Calculated properties

Q: What does optB88-vdW//r²SCAN+rVV10 give for the reaction ZrCp(NMe2)3 → C11H22N3Zr* + H* (by C-H scission; ZrCp(NMe2)3 = (cyclopentadienyl)tris(dimethylamido)zirconium) at a full inhibitor layer of aniline (bound by aniline → C6H6N* + ½ H2; 2.0 per nm²), less one molecule per cell, on clean (110) facet of W (simulation cell cross-section 1.48 nm²) (remark: not checked against measurements)?
A: The transition-state energy (relative to the separated reactants) is -1.01 eV, the activation barrier (from the adsorbed state) is 0.35 eV, the shift of the transition-state energy by the inhibitor (inhibited less uninhibited surface, each at its best site) is 1.81 eV and the reaction energy (from the separated reactants to the adsorbed products) is -2.10 eV.

Task: estimate the HSE06 on r²SCAN geometries result for an O atom (bonded to 1 In and 2 Ga; 3.06 Å from the defect) at an O vacancy (charge +2; the missing O was bonded to 3 In and 1 Zn; nearest metals In at 2.1 Å, Zn at 2.2 Å, In at 2.4 Å, In at 2.9 Å and Ga at 3.0 Å) in a-InGaZnO4 (remark: such values missed their lab check; a learned potential made the glass).
Answer: quadrupole coupling C_Q of ¹⁷O 5.79 MHz

Q: What does PBEsol + defect scattering theory give for a Cu_{Co} center in CoSi2 in Fm-3m (remark: not checked against measurements)?
A: The residual resistivity in the dilute limit is 1.59 μΩ cm per at.%.

Q: What does HISS + transition-state theory with r²SCAN prefactors give for an O vacancy with two H inside, in amorphous GaZnO (cation ratio Ga:Zn = 1:5) (mean across sites) (remark: a learned potential made the glass; not checked against measurements)?
A: The log10 of the lowest-barrier hop's rate per second (charge 0, from two H on metals to one H on metal and a hydroxyl, at 100 °C) is -15.4, the log10 of the lowest-barrier hop's rate per second (charge 0, from two H on metals to one H on metal and a hydroxyl, at 250 °C) is -7.3 and the log10 of the lowest-barrier hop's rate per second (charge 0, from two H on metals to one H on metal and a hydroxyl, at 400 °C) is -2.7.